Computed values

We ran rev-vdW-DF2 on In₃S₄ (I4₁/amd, tetragonal) and found that its average DOS within approximately ±0.4 eV of the Fermi level is 0.324 states/eV per atom.
When Sb replacing Te (next to 4 Hg) in Zn₂Hg₄Se₃Te₃ (Pm, monoclinic) (1 in 6) is calculated with r2SCAN0 (remark: doubtful), the total spin moment m_s of the cell is 0.001 μB and the largest atomic spin magnetic moment is 0.003 μB.
We ran HSE06 on AlGaCl₄(001) surface (P2₁/c, monoclinic) (14.1 Å film) and found that its theoretical lowest direct bandgap is 5.337 eV.
We ran HSE06 on AuCuCs₂Br₆ (I4/mmm, tetragonal) and found that its theoretical VBM–CBM gap is 1.5 eV.
When Ge replacing Ga (site 3 of 3) in Ga₄ZnCu₃Ca₂ (P-4m2, tetragonal) (1 in 16) is calculated with SevenNet-l3i5 (machine-learned potential), the substitution energy is -0.2 eV.
When AgCuPt₈ (P4/m, tetragonal) is calculated with EAM (force field), the compression modulus is 271 GPa.
When PdTe₂ (P-3m1, trigonal) is calculated with mBEEF, the average DOS within approximately ±0.4 eV of the Fermi level is 0.446 states/eV per atom.
When the (001) surface of UPb2TeO8 (P21/c) (4.0 Å film) is calculated with r2SCAN+rVV10, the VBM depth below vacuum is 6.3 eV.
We ran PBEsol+DMFT on a neutral Co-on-Ga antisite in GaCoRuTa (F-43m, cubic) (32-atom cell) and found that its long-time d-shell moment in the paramagnet (maximum over sites) is 0.927 μB and its largest instantaneous d-electron local moment is 1.651 μB.
We ran vdW-DF-cx on Cs replacing Sr (3-fold site) in Sr₂ZnAsBi (P-1, triclinic) (1 in 12) and found that its theoretical energy gap between occupied and unoccupied states is 0.000 eV.
We ran PET-MAD-S 1.6 (machine-learned potential) on ZnMgCa₂N (P4/mmm, tetragonal) and found that its Debye temperature from elastic constants is 419.7 K.
We ran PBEsol+DMFT on a neutral Cr-on-Sc antisite in CrZnScO₄ (Imma, orthorhombic) (28-atom cell) and found that its long-time d-shell moment in the paramagnet (maximum over sites) is 2.921 μB and its largest instantaneous d-electron local moment is 3.063 μB.
We ran PBEsol on HgZn₂S₃ (Cmc2₁, orthorhombic) and found that its directional harmonic mean hole mass ⟨1/m_h*⟩⁻¹ is 0.305 m_0, its isotropic shear modulus μ (Hill approximation) is 26.99 GPa, its polycrystalline Young's modulus (Hill) is 71.98 GPa, its maximum phonon frequency at Γ (simulation cell) is 330.2 cm^-1, its polycrystalline Poisson's ratio ν (Hill average) is 0.333 and its longitudinal wave velocity of the polycrystalline aggregate is 4.379 km s⁻¹.
When GaY₂Te(001) surface (Cmcm, orthorhombic) (4.1 Å film) is calculated with r2SCAN+SOC (remark: doubtful: it includes the strain energy of another functional's geometry), the surface energy γ is 1.0 J/m².
We ran MACE-MPA-0 (machine-learned potential) on Zn replacing Sb (site 1 of 3) in BiSb₃S₆ (P2₁/m, monoclinic) (1 in 12) and found that its substitution energy is -0.4 eV.
We ran HSE06 on AlGa₃Cu₄O₈ (P2/m, monoclinic) and found that its theoretical largest E_g near the Fermi energy is 2.720 eV and its theoretical energy gap between occupied and unoccupied states is 2.720 eV.
We ran r2SCAN on Rh4Pt5Zn (P4/mmm) and found that its average DOS within approximately ±0.2 eV of the Fermi level is 1.389 states/eV per atom.
When the (110) surface of ZrSnS4 (Imma) (7.7 Å film) is calculated with optB88-vdW, the surface energy γ is 0.6 J/m².
When the (11-20) surface of NiGeO3 (R-3) (4.9 Å film) is calculated with PET-OMat-S (machine-learned potential), the surface energy γ is 1.3 J/m².
We ran PBEsol on Hg₂Cd₂MgSe₅(100) surface (I-4m2, tetragonal) (8.6 Å film) and found that its EA is 4.6 eV.
We ran r2SCAN+SOC on the (010) surface of HfNbN2 (Pbcm) (10.5 Å film) and found that its WF is 3.6 eV.
When Mg replacing Zn in Zn₂SiO₄-II (1 in 8) is calculated with PBEsol, the substitution energy is -2.7 eV.
We ran r2SCAN on a neutral Mn-on-vanadium antisite (14-fold site) in Mn₄WV₃ (Pmmm, orthorhombic) (32-atom cell) (remark: doubtful) and found that its average DOS within approximately ±0.4 eV of the Fermi level is 0.562 states/eV per atom, its electron spin polarization in an energy window around E_F is -8.95 %, its total spin moment m_s of the cell is 5.407 μB and its largest atomic spin magnetic moment is 3.362 μB.
We ran PBEsol on a neutral vacancy on the Si sublattice in Ta₅Si₃N (P6₃/mcm, hexagonal) (36-atom cell) and found that its average DOS within approximately ±0.4 eV of the Fermi level is 0.420 states/eV per atom.
When HfCoGe2 (P4/nmm) is calculated with rMS-RPBEl, the average DOS within approximately ±0.4 eV of the Fermi level is 0.465 states/eV per atom.
We ran B3PW91 on Cl replacing F in Y₂SrF₈ (P4/mmm, tetragonal) (1 in 24) and found that its theoretical largest E_g near the Fermi energy is 7.970 eV and its theoretical energy gap between occupied and unoccupied states is 7.970 eV.
When SnGe₂(100) surface (C2/m, monoclinic) (18.9 Å film, hydrogen-capped) is calculated with EV93, the EA is 3.8 eV.
When S replacing P (site 1 of 3) in Co₁₂Y₂P₇ (P-6, hexagonal) (1 in 14) is calculated with PBEsol, the substitution energy is 0.8 eV.
We ran EV93 on a (100) slab of ScSrP (about 10 Å thick (on the ordered crystal's own axes), with Sn for the outermost Sc) and found that its average DOS within approximately ±0.2 eV of the Fermi level is 0.813 states/eV per atom.
We ran PBEsol+U on GeCu₂O₄ (Fddd, orthorhombic) and found that its theoretical largest E_g near the Fermi energy is 1.380 eV and its theoretical energy gap between occupied and unoccupied states is 1.380 eV.
When CuPt₄(10-11) surface (R-3m, rhombohedral) (9.4 Å film) is calculated with PBEsol, the average DOS within approximately ±0.2 eV of the Fermi level is 1.382 states/eV per atom.
When Mn replacing vanadium in α-V₂O₅ (Pmmn, orthorhombic) (25% Mn) is calculated with LDA, the total spin moment m_s of the cell is 1.939 μB and the largest atomic spin magnetic moment is 1.749 μB.